Calculated properties

Compound, Space group, System, Theory, Remark, Result
NdNi2B2C, #139, -, r2SCAN, "doubtful: the cells may be in different spin or electronic states, so their differences needn't come from the stated change", density of states within about 0.4 eV of the Fermi energy 0.715 states/eV per atom; degree of spin polarisation around E_F 48.41 %
Ag2RuBr6, -, "neutral Ru vacancy in a sheet, 36-atom cell", HSE12s, doubtful, conduction band minimum below the vacuum level 6.30 eV